HSE06 + spin-orbit coupling run on Hg0.0625Mg0.9375S0.875Se0.125/Cd0.375Mg0.625S0.75Se0.25 on ZnSe(001) finished: electron barrier from the first layer into the second = -0.254 eV, hole barrier from the first layer into the second = -0.331 eV, theoretical first layer's gap = 3.585 eV, theoretical second layer's gap = 3.000 eV
r2SCAN with HSE06 band edges run on HfSi2 on top of Si (001), with As segregated at the interface (remark: this method failed its lab check) finished: electron barrier = 0.21 eV, hole barrier = 0.91 eV
r2SCAN+rVV10 run on Fe(110) on Pd2Si(0001) (Fe2P structure) finished: work of separation = 3.50 J/m², work of adhesion (at most twice the metal's surface energy) = 3.50 J/m², contact angle = 77 degrees, spacing = 1.96 Å
r2SCAN run on BaTi/a-ZrO2 interface (remark: a learned potential made the glass; this method failed a lab check: effective work function on HfO₂) finished: effective work function = 3.554 eV
r2SCAN+rVV10 with HSE06 band edges run on Cmcm Ca3VN3(001) on F-43m AlP(110) finished: valence offset (film less substrate) = 0.55 eV, conduction offset (film less substrate) = 0.19 eV
r2SCAN+rVV10 run on P63/mmc Nb4AlC3(0001) on R-3m RbDyO2(0001) (remark: this method failed a lab check: work of separation) finished: work of separation = 0.42 J/m²
r2SCAN+rVV10 run on I-42m Cu2HgGeS4 (001)/R-3m LaCuO2 (01-12) finished: work of separation = 0.60 J/m², shortest distance across = 1.95 Å, interface dipole = 0.70 eV
r2SCAN+rVV10 run on Pm-3m TlBr (100)/P6_3mc ZnS (10-10) finished: work of separation = 0.40 J/m², shortest distance across = 2.49 Å, interface dipole = -1.57 eV